First-principles data

orthorhombic ordered SrZr0.5Ti0.5O3 (Pmm2); PBEsol; cell volume per atom: 13 Å^3/atom
hexagonal AlBN2 (P-6m2); PBE+D3(BJ); cell volume per atom: 12 Å^3/atom
Al7P3As4 (C2), -2% biaxial strain in the (001) plane; SevenNet-l3i5 (machine-learned potential); cell volume per atom: 22 Å^3/atom
rhombohedral Na2ReMoO6 (R-3); PBE; cell volume per atom: 12 Å^3/atom